La3Y (space group C2/m)
functional: DFT-r2SCAN
average net Bader charge per La atom: -0.04 e
average net Bader charge per Y atom: 0.11 e